First-principles data

DFT (r2SCAN) run on normal spinel TiMg2O4 (Fd-3m, no. 227), spin polarisation off finished: shear modulus G = 88.6 GPa, Young's modulus of elasticity = 226 GPa
hybrid DFT (HSE06) run on tetragonal CrGeSbO6 (P42nm, no. 102) finished: calculated minimum direct band gap = 3.99 eV, ρ_calc = 6.19 g/cm3, energy above the convex hull of competing phases = -7 meV per atom